Simulation summary

crystal, space group, method, N(E) within ~0.2 eV of E_F [states/eV per atom]
Ni2 Ru1 Y3, "P4/mmm, No. 123", optB88-vdW, 0.548